Calculated properties

When monoclinic Y2Ru2Zn (C2/c) is calculated with r2SCAN, the formation energy per atom is -0.33 eV per atom.
When triclinic AgCu3F7 (P-1) is calculated with r2SCAN, the hole effective mass mh* at 22° to the [11−1] axis is 5.6 mₑ and the hole effective mass mh* at 13° to the [1−11] axis is 20 mₑ.
When tetragonal Li10Zn4O9 (P4_2/nmc) is calculated with r²SCAN shifted to the HSE06 gap, the static refractive index n(0) is 1.74, the ε∞ is 3.04, the RI at 589 nm is 1.77, the double refraction at long wavelengths is 0.020, the 589 nm birefringence is 0.021 and the Abbe value is 33.
When Y2MgTe4 (Fd-3m) is calculated with r²SCAN+rVV10, the energy separation ΔE to the next valence band is 0.00 eV.